## zinc-blende InAs (F-43m), interstitial Al, charge +3
DFT-PBEsol results
remark: the host's gap nearly or wholly closes in this functional
radial force constant kr between Al and each of its 4 nearest As neighbours: 2.8 eV/Å²
radial force constant kr between Al and each of its 6 nearest In neighbours: 1.5 eV/Å²